Q: What does rVV10 give for Hf$_4$NbN$_4$ (I4/m, #87)?
A: The electronic DOS in a window of about ±0.4 eV centered on the Fermi energy is 0.336 states/eV per atom.

Q: What does r2SCAN give for Cr substituting for Mn in LiCu3MnSe4 (P-43m) (1 in 4)?
A: The electronic DOS in a window of about ±0.4 eV centered on the Fermi energy is 0.468 states/eV per atom, the electron spin polarization in an energy window around E$_F$ is 59.52 %, the total spin magnetic moment of the cell is 11 μB and the maximum site-projected spin moment is 3.818 μB.

Task: estimate the PBEsol result for BaSr2AlO (Pmmm).
Answer: electronic DOS in a window of about ±0.4 eV centered on the Fermi energy 0.676 states/eV per atom

Q: What does PBEsol give for zirconium substituting for calcium in CaC$_6$ (P6$_3$/mmc, #194) (1 out of 8)?
A: The electronic DOS in a window of about ±0.4 eV centered on the Fermi energy is 0.187 states/eV per atom.

Q: What does r2SCAN give for a neutral hydrogen interstitial in Zr$_4$V$_4$RuNi$_3$ (Amm2, #38) (periodic cell with 36 atoms)?
A: The electronic DOS in a window of about ±0.4 eV centered on the Fermi energy is 0.992 states/eV per atom.

Q: What does PBEsol give for Hf$_3$IrAl$_3$Si$_2$ (P31m, #157)?
A: The electronic DOS in a window of about ±0.4 eV centered on the Fermi energy is 0.574 states/eV per atom.

Task: estimate the PBEsol result for Cd substituting for Co in Ba2CoPtO6 (Fm-3m) (1 in 4) (remark: not the ground state).
Answer: electronic DOS in a window of about ±0.4 eV centered on the Fermi energy 0.629 states/eV per atom, electron spin polarization in an energy window around E$_F$ -56.42 %, total spin magnetic moment of the cell 16.98 μB and maximum site-projected spin moment 2.764 μB

Q: What does r2SCAN give for Ca$_6$AuZn$_5$ (Cmmm, #65)?
A: The electronic DOS in a window of about ±0.4 eV centered on the Fermi energy is 0.614 states/eV per atom.

Q: What does HSE12 give for V$_3$Cr$_5$ (Im$\bar{3}$m, #229)?
A: The electronic DOS in a window of about ±0.4 eV centered on the Fermi energy is 0.524 states/eV per atom.

Q: What does AM05 give for ScHf$_2$Co$_4$Si$_4$ (C2/m, #12)?
A: The electronic DOS in a window of about ±0.4 eV centered on the Fermi energy is 0.645 states/eV per atom.

Task: estimate the r2SCAN result for a neutral zinc self-interstitial in Sr$_2$ZnGa$_4$Ge$_3$ (P$\bar{4}$m2, #115) (periodic cell with 40 atoms).
Answer: electronic DOS in a window of about ±0.4 eV centered on the Fermi energy 0.296 states/eV per atom

Q: What does v2-sregTM give for a neutral In interstitial in InCr4NiSe8 (F-43m) (28-atom cell) (remark: doubtful)?
A: The electronic DOS in a window of about ±0.4 eV centered on the Fermi energy is 0.305 states/eV per atom, the electron spin polarization in an energy window around E$_F$ is 39.51 %, the total spin magnetic moment of the cell is 24.12 μB and the maximum site-projected spin moment is 3.050 μB.

Task: estimate the HSE06 result for SrCaAuAl (Amm2, #38).
Answer: electronic DOS in a window of about ±0.4 eV centered on the Fermi energy 0.638 states/eV per atom

Task: estimate the HISS result for a neutral vanadium-site vacancy (next to 1 Ti and 7 V) in TiV$_7$ (R$\bar{3}$m, #166) (periodic cell with 32 atoms).
Answer: electronic DOS in a window of about ±0.4 eV centered on the Fermi energy 0.930 states/eV per atom

Q: What does PBEsol give for copper substituting for platinum in PtAs (P$\bar{3}$m1, #164) (1 out of 18)?
A: The electronic DOS in a window of about ±0.4 eV centered on the Fermi energy is 0.387 states/eV per atom.

Task: estimate the HISS result for Zn substituting for Cu in Ti2Pt2NiCuAl2 (P-4m2) (1 in 4).
Answer: electronic DOS in a window of about ±0.4 eV centered on the Fermi energy 0.345 states/eV per atom

Task: estimate the r2SCAN result for tin substituting for bismuth in Sc$_2$PBi (P6$_3$/mmc, #194) (1 out of 8).
Answer: electronic DOS in a window of about ±0.4 eV centered on the Fermi energy 0.479 states/eV per atom

Task: estimate the PBEsol result for a neutral Sr vacancy in SrPtAl6 (P4/mmm) (32-atom cell).
Answer: electronic DOS in a window of about ±0.4 eV centered on the Fermi energy 0.326 states/eV per atom

Q: What does r2SCAN give for a neutral argon interstitial in beta-Po (periodic cell with 32 atoms)?
A: The electronic DOS in a window of about ±0.4 eV centered on the Fermi energy is 0.614 states/eV per atom.

Q: What does r2SCAN give for iron substituting for cobalt (next to 6 Al, 2 Co and 4 Ta) in Ta$_2$Co$_3$Al$_3$ (P$\bar{4}$m2, #115) (1 out of 12)?
A: The electronic DOS in a window of about ±0.4 eV centered on the Fermi energy is 0.651 states/eV per atom, the electron spin polarization in an energy window around E$_F$ is -23.94 %, the total spin magnetic moment of the cell is 19.68 μB and the maximum site-projected spin moment is 2.623 μB.

Task: estimate the PBEsol result for a neutral copper-site vacancy (next to 3 Al and 9 Cu) in Ag$_2$Cu$_3$Al$_2$ (R3m, #160) (periodic cell with 28 atoms).
Answer: electronic DOS in a window of about ±0.4 eV centered on the Fermi energy 0.311 states/eV per atom

Task: estimate the LDA result for Ca$_6$Ti$_{11}$SbO$_{24}$ (Cm, #8).
Answer: electronic DOS in a window of about ±0.4 eV centered on the Fermi energy 0.403 states/eV per atom

Q: What does HSE06 give for tin substituting for gallium in LaY$_2$Ga$_6$ (P$\bar{3}$1m, #162) (1 out of 18)?
A: The electronic DOS in a window of about ±0.4 eV centered on the Fermi energy is 0.328 states/eV per atom.

Q: What does PBEsol give for gallium substituting for nickel in Nb$_3$NiSe$_6$ (P6$_3$22, #182) (1 out of 4) (remark: not the ground state)?
A: The electronic DOS in a window of about ±0.4 eV centered on the Fermi energy is 0.585 states/eV per atom, the electron spin polarization in an energy window around E$_F$ is 0.95 %, the total spin magnetic moment of the cell is 3.327 μB and the maximum site-projected spin moment is 0.538 μB.